Simulation summary

When the (0001) face of Hf$_{3}$Ga$_{2}$B$_{4}$ in P$\bar{6}$m2 is calculated with DFT-r2SCAN, the adsorption energy of whole H2O in r2SCAN is -0.40 eV.